[r²SCAN, harmonic] In1 O6 Y3 (space group Ia3̄): min ω_opt(Γ) (r2SCAN, < 0 if imaginary) = 105 1/cm, r2SCAN maximum zone-center phonon frequency without the nonanalytic correction = 587 1/cm, lowest wavenumber of the cell-doubling phonons calculated with r2SCAN (negative if imaginary) = 67 1/cm, r2SCAN imaginary soft-mode frequency (most negative value, 0 if none) = 0 1/cm, maximum phonon energy ħω_max (r²SCAN) = 612 1/cm, ⟨ωph⟩ (r2SCAN) = 317 1/cm
[r²SCAN, harmonic] B2 Ho1 Ru2 (space group Fddd): min ω_opt(Γ) (r2SCAN, < 0 if imaginary) = 20 1/cm, r2SCAN maximum zone-center phonon frequency without the nonanalytic correction = 805 1/cm, lowest wavenumber of the cell-doubling phonons calculated with r2SCAN (negative if imaginary) = 48 1/cm, r2SCAN imaginary soft-mode frequency (most negative value, 0 if none) = 0 1/cm, maximum phonon energy ħω_max (r²SCAN) = 805 1/cm, ⟨ωph⟩ (r2SCAN) = 310 1/cm
[r²SCAN, harmonic] Er2 O6 Te1 (space group P4₂/mnm), at: M: min ω_opt(Γ) (r2SCAN, < 0 if imaginary) = 59 1/cm, r2SCAN maximum zone-center phonon frequency without the nonanalytic correction = 767 1/cm, lowest wavenumber of the cell-doubling phonons calculated with r2SCAN (negative if imaginary) = -11 1/cm, r2SCAN imaginary soft-mode frequency (most negative value, 0 if none) = -11 1/cm, maximum phonon energy ħω_max (r²SCAN) = 767 1/cm, lowest phonon frequency at the M point (r2SCAN, negative if imaginary) = -11 1/cm
[r²SCAN, harmonic] Hf2 Si2 Ta1 (space group P4/mbm), element: Hf: min ω_opt(Γ) (r2SCAN, < 0 if imaginary) = 101 1/cm, r2SCAN maximum zone-center phonon frequency without the nonanalytic correction = 454 1/cm, lowest wavenumber of the cell-doubling phonons calculated with r2SCAN (negative if imaginary) = 72 1/cm, r2SCAN imaginary soft-mode frequency (most negative value, 0 if none) = 0 1/cm, maximum phonon energy ħω_max (r²SCAN) = 454 1/cm, ⟨ωph⟩ (r2SCAN) = 223 1/cm
[r²SCAN, harmonic] perovskite LaInO₃, element: O: min ω_opt(Γ) (r2SCAN, < 0 if imaginary) = 75 1/cm, r2SCAN maximum zone-center phonon frequency without the nonanalytic correction = 611 1/cm, lowest wavenumber of the cell-doubling phonons calculated with r2SCAN (negative if imaginary) = 56 1/cm, r2SCAN imaginary soft-mode frequency (most negative value, 0 if none) = 0 1/cm, maximum phonon energy ħω_max (r²SCAN) = 611 1/cm, ⟨ωph⟩ (r2SCAN) = 283 1/cm
[r²SCAN, harmonic] Bi2 Rb3 Tl3 (space group Cmcm): min ω_opt(Γ) (r2SCAN, < 0 if imaginary) = 11 1/cm, r2SCAN maximum zone-center phonon frequency without the nonanalytic correction = 106 1/cm, lowest wavenumber of the cell-doubling phonons calculated with r2SCAN (negative if imaginary) = 2 1/cm, r2SCAN imaginary soft-mode frequency (most negative value, 0 if none) = 0 1/cm, maximum phonon energy ħω_max (r²SCAN) = 109 1/cm, ⟨ωph⟩ (r2SCAN) = 55 1/cm
[r²SCAN, harmonic] Cl6 Sn1 Tl2 (space group Fm3̄m): min ω_opt(Γ) (r2SCAN, < 0 if imaginary) = -16 1/cm, r2SCAN maximum zone-center phonon frequency without the nonanalytic correction = 313 1/cm, lowest wavenumber of the cell-doubling phonons calculated with r2SCAN (negative if imaginary) = -12 1/cm, r2SCAN imaginary soft-mode frequency (most negative value, 0 if none) = -16 1/cm, maximum phonon energy ħω_max (r²SCAN) = 330 1/cm
[r²SCAN, harmonic] Fe4 Ge4 Ho3 (space group Immm): min ω_opt(Γ) (r2SCAN, < 0 if imaginary) = 20 1/cm, r2SCAN maximum zone-center phonon frequency without the nonanalytic correction = 276 1/cm, lowest wavenumber of the cell-doubling phonons calculated with r2SCAN (negative if imaginary) = -40 1/cm, r2SCAN imaginary soft-mode frequency (most negative value, 0 if none) = -40 1/cm, maximum phonon energy ħω_max (r²SCAN) = 292 1/cm
[r²SCAN+rVV10, harmonic] I3 Li1 Pb1 (space group Cmc2₁): min ω_opt(Γ) (r2SCAN, < 0 if imaginary) = 17 1/cm, r2SCAN maximum zone-center phonon frequency without the nonanalytic correction = 304 1/cm, lowest wavenumber of the cell-doubling phonons calculated with r2SCAN (negative if imaginary) = 3 1/cm, r2SCAN imaginary soft-mode frequency (most negative value, 0 if none) = 0 1/cm, maximum phonon energy ħω_max (r²SCAN) = 325 1/cm, ⟨ωph⟩ (r2SCAN) = 103 1/cm
[r²SCAN+rVV10, harmonic] Sb1 Sc2 Te1 (space group R3̄m), element: Te: min ω_opt(Γ) (r2SCAN, < 0 if imaginary) = 118 1/cm, r2SCAN maximum zone-center phonon frequency without the nonanalytic correction = 221 1/cm, lowest wavenumber of the cell-doubling phonons calculated with r2SCAN (negative if imaginary) = 60 1/cm, r2SCAN imaginary soft-mode frequency (most negative value, 0 if none) = 0 1/cm, maximum phonon energy ħω_max (r²SCAN) = 221 1/cm, ⟨ωph⟩ (r2SCAN) = 144 1/cm
[r²SCAN+rVV10, harmonic] hexagonal Bi2Ge2Te5 (space group P-3m1): min ω_opt(Γ) (r2SCAN, < 0 if imaginary) = -53 1/cm, r2SCAN maximum zone-center phonon frequency without the nonanalytic correction = 159 1/cm, lowest wavenumber of the cell-doubling phonons calculated with r2SCAN (negative if imaginary) = -43 1/cm, r2SCAN imaginary soft-mode frequency (most negative value, 0 if none) = -53 1/cm, maximum phonon energy ħω_max (r²SCAN) = 159 1/cm
[r²SCAN, harmonic] B1 C1 Mo2 (space group Cmcm): min ω_opt(Γ) (r2SCAN, < 0 if imaginary) = 148 1/cm, r2SCAN maximum zone-center phonon frequency without the nonanalytic correction = 762 1/cm, lowest wavenumber of the cell-doubling phonons calculated with r2SCAN (negative if imaginary) = 83 1/cm, r2SCAN imaginary soft-mode frequency (most negative value, 0 if none) = 0 1/cm, maximum phonon energy ħω_max (r²SCAN) = 771 1/cm, ⟨ωph⟩ (r2SCAN) = 390 1/cm
[r²SCAN, harmonic] Mg3 O6 W1 (space group P2₁/c): min ω_opt(Γ) (r2SCAN, < 0 if imaginary) = -64 1/cm, r2SCAN maximum zone-center phonon frequency without the nonanalytic correction = 834 1/cm, lowest wavenumber of the cell-doubling phonons calculated with r2SCAN (negative if imaginary) = 33 1/cm, r2SCAN imaginary soft-mode frequency (most negative value, 0 if none) = -64 1/cm, maximum phonon energy ħω_max (r²SCAN) = 851 1/cm
[r²SCAN, harmonic] Li1 Mg3 Zn1 (space group Cmcm): min ω_opt(Γ) (r2SCAN, < 0 if imaginary) = 80 1/cm, r2SCAN maximum zone-center phonon frequency without the nonanalytic correction = 360 1/cm, lowest wavenumber of the cell-doubling phonons calculated with r2SCAN (negative if imaginary) = 69 1/cm, r2SCAN imaginary soft-mode frequency (most negative value, 0 if none) = 0 1/cm, maximum phonon energy ħω_max (r²SCAN) = 360 1/cm, ⟨ωph⟩ (r2SCAN) = 201 1/cm
[r²SCAN, harmonic] Be2 In1 N4 Sb1 (space group Pmn2₁): min ω_opt(Γ) (r2SCAN, < 0 if imaginary) = 105 1/cm, r2SCAN maximum zone-center phonon frequency without the nonanalytic correction = 800 1/cm, lowest wavenumber of the cell-doubling phonons calculated with r2SCAN (negative if imaginary) = 74 1/cm, r2SCAN imaginary soft-mode frequency (most negative value, 0 if none) = 0 1/cm, maximum phonon energy ħω_max (r²SCAN) = 860 1/cm, ⟨ωph⟩ (r2SCAN) = 463 1/cm
[r²SCAN, harmonic] O6 Ra4 Zr1 (space group R3̄c): min ω_opt(Γ) (r2SCAN, < 0 if imaginary) = 36 1/cm, r2SCAN maximum zone-center phonon frequency without the nonanalytic correction = 555 1/cm, lowest wavenumber of the cell-doubling phonons calculated with r2SCAN (negative if imaginary) = 31 1/cm, r2SCAN imaginary soft-mode frequency (most negative value, 0 if none) = 0 1/cm, maximum phonon energy ħω_max (r²SCAN) = 559 1/cm, ⟨ωph⟩ (r2SCAN) = 214 1/cm